crystal  space group  case  method  remark  result
Ba2CuO4  I4/mmm, #139  -  WC  -  D(E) averaged from about 0.2 eV below to about 0.2 eV above EF 0.612 states/eV per atom
Pt6ZnSb  Fm-3m  -  r²SCAN  -  mean atomic volume 15.6 A^3/atom
Cu10InSn  C2/m, #12  -  GGA-PBEsol  -  wavenumber of the lowest-lying optical phonon at the Brillouin zone centre (negative if imaginary) 48.97 cm^-1
HfSe2  Pnma, #62  -  SevenNet-l3i5 (machine-learned potential)  -  wavenumber of the lowest-lying optical phonon at the Brillouin zone centre (negative if imaginary) 10.98 cm^-1
K3MgCdBiO6  C2  -  HSE  -  wavenumber of the lowest-lying optical phonon at the Brillouin zone centre (negative if imaginary) 93.50 cm^-1
InSn  P-6m2, #187  -  rMS-RPBEl  -  D(E) averaged from about 0.2 eV below to about 0.2 eV above EF 0.532 states/eV per atom; avg. Fermi velocity vF 12.43 10⁵ m/s
AlBrFI  R3m, #160  -  BEEF-vdW  -  CBM effective mass 0.96 m0
Mn4TaZr  F-43m, #216  -  r²SCAN  -  D(E) averaged from about 0.2 eV below to about 0.2 eV above EF 0.560 states/eV per atom; degree of spin polarisation around EF 55.77 %; largest single-site spin moment (m_max) 1.920 Bohr magnetons
vulcanite CuTe  Pmmn, #59  -  r2SCAN+rVV10  -  avg. Fermi velocity vF 7.664 10⁵ m/s
F6Fr2NaTl  Fm-3m, #225  -  PET-MAD-S 1.6 (machine-learned potential)  -  longitudinal wave speed cL in a polycrystal 3.284 km s⁻¹; polycrystalline transverse sound velocity 1.770 km s⁻¹; Debye temperature from elastic constants 221.7 K
Sr3Hg2Mg2P4  P-3m1  -  HSE  -  bulk modulus 52 GPa
GeIn2O6Zn  R3, #146  -  GGA-PBEsol  -  C13 77.50 GPa; C33 192.6 GPa; C44 46.46 GPa; ν (Hill average) 0.321; longitudinal wave speed cL in a polycrystal 5.721 km s⁻¹; polycrystalline transverse sound velocity 2.937 km s⁻¹
Pb3S8Sn  R-3, #148  -  HSE  -  mean atomic volume 27.4 A^3/atom
F4HgSr  P4/nmm, #129  superlattice with 2/2 periodicity  GGA-PBEsol  doubtful: two programs disagree under PBEsol  direction-averaged hole mass mh (harmonic mean) 3.028 m0
As3KMg4  R-3m, #166  -  GGA-PBEsol  -  Debye temperature from elastic constants 327.4 K
V4W  R-3m, #166  -  GGA-PBEsol  -  mean atomic volume 13.5 A^3/atom
MgPb4SSe4  Immm, #71  -  PET-MAD-S 1.6 (machine-learned potential)  doubtful: the cell and its end members may not have kept one structure  ΔE_mix vs. Immm MgPb4S5 and Immm MgPb4Se5 0.175 meV per atom
rutile VO2  P42/mnm  on the lattice of CrO2  HSE12  -  largest single-site spin moment (m_max) 0.883 Bohr magnetons
Ag5In  R32, #155  -  r2SCAN+D3(BJ)  -  D(E) averaged from about 0.2 eV below to about 0.2 eV above EF 0.265 states/eV per atom
AgAuAl2O4  P-6m2  -  PET-MAD-S 1.6 (machine-learned potential)  -  bulk modulus 168 GPa
Hf2O6PbSr  Imm2, #44  -  DFT-LDA  -  mean atomic volume 13.3 A^3/atom
CuRu2Sc3  P4/mmm, #123  -  PET-MAD-S 1.6 (machine-learned potential)  -  wavenumber of the lowest-lying optical phonon at the Brillouin zone centre (negative if imaginary) 85.86 cm^-1
GaHg3Sr  I4mm, #107  [100] axis strained uniaxially by -0.75%  HSEsol  -  mean atomic volume 24.4 A^3/atom
HMgNa2Sb  P4/mmm, #123  -  HSE  -  calculated band gap 0.00 eV